{"formula": "the reaction [Al(N(CH3)2)3]2(g) + 1/2 [NiCl2]2(g) → Ni(s) + 2 Al(N(CH3)2)2Cl(g) + 2 CH3NCH2(g) + H2(g)", "xc": "ωB97M(2) with measured sublimation enthalpies", "remark": "the same calculation in ωB97M-V missed its lab check", "reaction enthalpy ΔH at T = 298 K [eV]": 2.14}
{"formula": "overall reaction 5 MoOCl₄(g) + 8 SiH₄(g) → Mo₅Si₃(s) + 5 SiCl₄(g) + 11 H₂(g) + 5 H₂O(g)", "xc": "ωB97M(2) with measured sublimation enthalpies and rev-vdW-DF2's formation energy of the solid", "remark": "the same calculation in ωB97M-V missed its lab check", "reaction enthalpy ΔH at T = 298 K [eV]": -21.33}